Computed values

RPBE-D3//r2SCAN+rVV10 predicts that O3 adsorbed on amorphous SiO2 with 2.1 OSiMe3 and 2.1 OH per nm² (coverage 0.69 per nm², intact) (remark: not checked against measurements; one small patch, and a learned potential made the glass; the surface is metastable, as it has a lower form; at best metastable, as a reacted form is lower in r2SCAN+rVV10) has an adsorbate binding energy Eb (more negative = stronger binding) of -0.14 eV.
HSE06-D3//r2SCAN+rVV10 predicts that PH₃/Si(100)-(2×1) with OH and H on opposite ends of each dimer and every OH on the same side of the row (coverage 0.85 per nm², intact) (remark: not checked against measurements) has an adsorbate binding energy Eb (more negative = stronger binding) of -0.39 eV.
HSE06-D3//r2SCAN+rVV10 gives adsorbed N₂H₄ on the hydroxylated (1̄11) surface of monoclinic HfO₂, with 2.3 terminal and 2.3 bridging OH groups per nm² (coverage 0.76 per nm², intact) (remark: not checked against measurements) an adsorbate binding energy Eb (more negative = stronger binding) of -1.71 eV.
rev-vdW-DF2//r2SCAN+rVV10 gives H₂O on fluorinated α-Al₂O₃(11̄02), terminal F density 8.2 nm⁻², bridging F density 8.2 nm⁻² (coverage 0.82 per nm², intact) (remark: not checked against measurements; the surface is metastable, as it has a lower form; a bond of the surface opens) an adsorbate binding energy Eb (more negative = stronger binding) of -1.75 eV.